Calculated properties

compound & space group & functional & result \\
\hline
La$_{8}$MgCo$_{2}$ & C2/m, No. 12 & r2SCAN meta-GGA & nearest-neighbour La–Co distance 2.64 Å; nearest-neighbour Mg–Co distance 2.88 Å \\
Sc$_{2}$OsRh & Fm-3m, No. 225 & r2SCAN meta-GGA & nearest-neighbour Sc–Os distance 2.77 Å; nearest-neighbour Sc–Rh distance 2.77 Å \\
Ba4IrAu & I4/mcm & r2SCAN meta-GGA & nearest-neighbour Ba–Ir distance 3.07 Å; nearest-neighbour Ba–Au distance 3.43 Å \\
Tl$_{2}$ZrBr$_{4}$Cl$_{2}$ & C2/m, No. 12 & r²SCAN+rVV10 & nearest-neighbour Zr–Cl distance 2.45 Å; nearest-neighbour Zr–Br distance 2.64 Å; nearest-neighbour Tl–Cl distance 3.24 Å \\
PdGaO$_{2}$ & P6$_{3}$/mmc, No. 194 & r2SCAN meta-GGA & nearest-neighbour Ga–O distance 1.97 Å; nearest-neighbour Pd–O distance 2.02 Å \\
La$_{5}$Sc$_{4}$Si$_{4}$ & I4/m, No. 87 & r2SCAN meta-GGA & nearest-neighbour Sc–Si distance 2.83 Å; nearest-neighbour La–Si distance 3.23 Å \\
Y$_{2}$CuAgSn$_{2}$ & Pm, No. 6 & r2SCAN meta-GGA & nearest-neighbour Cu–Sn distance 2.76 Å; nearest-neighbour Y–Cu distance 2.80 Å; nearest-neighbour Ag–Sn distance 2.85 Å \\
Nb$_{6}$MoZn & I4/mmm, No. 139 & r2SCAN meta-GGA & nearest-neighbour Nb–Mo distance 2.81 Å; nearest-neighbour Nb–Zn distance 2.81 Å; closest Nb–Nb contact distance 2.83 Å \\
Ba$_{8}$NiAu$_{2}$ & C2/m, No. 12 & r2SCAN meta-GGA & nearest-neighbour Ba–Ni distance 3.06 Å; nearest-neighbour Ba–Au distance 3.30 Å \\
Ir$_{2}$CuGe & Fm-3m, No. 225 & r2SCAN meta-GGA & nearest-neighbour Ir–Cu distance 2.59 Å; nearest-neighbour Ir–Ge distance 2.59 Å \\
C$_{6}$H$_{12}$F$_{6}$N$_{2}$OSi & P2$_{1}$, No. 4 & r²SCAN+rVV10 & nearest-neighbour H–O distance 0.97 Å; nearest-neighbour N–H distance 1.03 Å; nearest-neighbour H–C distance 1.08 Å; closest C–C contact distance 1.38 Å; nearest-neighbour Si–F distance 1.68 Å; nearest-neighbour H–F distance 1.70 Å \\
Au9In4 & P-43m & r2SCAN meta-GGA & closest Au–Au contact distance 2.75 Å; nearest-neighbour Au–In distance 2.81 Å \\
AuSb2H4F16 & P-1 & r²SCAN+rVV10 & nearest-neighbour H–F distance 0.97 Å; nearest-neighbour Sb–F distance 1.87 Å; nearest-neighbour Au–F distance 2.12 Å \\
Ba$_{2}$CuAu$_{3}$ & Fmmm, No. 69 & r2SCAN meta-GGA & nearest-neighbour Cu–Au distance 2.58 Å; nearest-neighbour Ba–Au distance 3.42 Å \\
NiB4 & R-3m & r2SCAN meta-GGA & closest B–B contact distance 1.68 Å; nearest-neighbour Ni–B distance 2.07 Å \\
Ca5YS6 & C2/m & r2SCAN meta-GGA & nearest-neighbour Y–S distance 2.78 Å; nearest-neighbour Ca–S distance 2.82 Å \\
TiVFe$_{2}$ & Fm-3m, No. 225 & r2SCAN meta-GGA & nearest-neighbour Ti–Fe distance 2.57 Å; nearest-neighbour V–Fe distance 2.57 Å \\
Ga2SbTe4Cl7 & P21/c & r²SCAN+rVV10 & nearest-neighbour Ga–Cl distance 2.15 Å; closest Te–Te contact distance 2.70 Å; nearest-neighbour Sb–Te distance 2.84 Å \\
Eu$_{2}$SeI$_{2}$ & R-3m, No. 166 & r²SCAN+rVV10 & nearest-neighbour Eu–Se distance 3.08 Å; nearest-neighbour Eu–I distance 3.20 Å \\
Mg3AuZn2 & P4/mmm & r2SCAN meta-GGA & nearest-neighbour Mg–Au distance 2.81 Å; nearest-neighbour Mg–Zn distance 2.83 Å \\
Ba$_{4}$Ga$_{3}$Si & Pmm2, No. 25 & r2SCAN meta-GGA & closest Ga–Ga contact distance 2.63 Å; nearest-neighbour Ga–Si distance 2.66 Å; nearest-neighbour Ba–Ga distance 3.45 Å; nearest-neighbour Ba–Si distance 3.45 Å \\
MoF$_{4}$ (molybdenum(IV) fluoride) & P4$_{2}$/mnm, No. 136 & r²SCAN+U+rVV10 & nearest-neighbour Mo–F distance 1.84 Å \\
Sc2CoRu3 & R-3m & r2SCAN meta-GGA & nearest-neighbour Co–Ru distance 2.53 Å; nearest-neighbour Sc–Ru distance 2.96 Å \\
V3O4F2 & P-1 & r²SCAN+U & nearest-neighbour V–O distance 1.73 Å; nearest-neighbour V–F distance 2.04 Å \\